DFT results

Compound  Symmetry  Method  Remark  Formation energy per atom [eV atom⁻¹]
chalcopyrite AlAgSe2  I-42d  r2SCAN+SOC  doubtful: it includes the strain energy of another functional's geometry  -0.7